Calculated properties

| Crystal | Symmetry | Theory | Electrons per atom (filled shells, N 2p) | Band centre from the valence band top (filled shells, N 2p) [eV] | Electrons per atom (filled shells, Cl 3p) | Band centre from the valence band top (filled shells, Cl 3p) [eV] |
|---|---|---|---|---|---|---|
| C₁₃H₁₃ClN₂O | P1̄ | r²SCAN+rVV10 | 3.3 | -6.53 | 5.7 | -1.83 |